Computed values

compound; symmetry; system; theory; E_vac − E_VBM [eV]
B2NP; R3m; (11-20) surface, 7.2 Å film; GGA-PBE; 5.03
rhombohedral K2ClI; R-3m, #166; (11-20) slab, 11.4 Å thin film; LDA; 5.53
GaAlAsSb; Cm; (010) surface, 4.2 Å film; HSE06@PBE; 5.71
monoclinic LiAuTe4; P2/c, #13; (010) slab, 4.4 Å thin film; GGA-PBE; 4.97